{"compound": "EuFe2Si2(101)", "space_group": "I4/mmm", "system": "film 3.6 angstroms in thickness", "method": "DFT (PBEsol)", "WF [eV]": 4.8}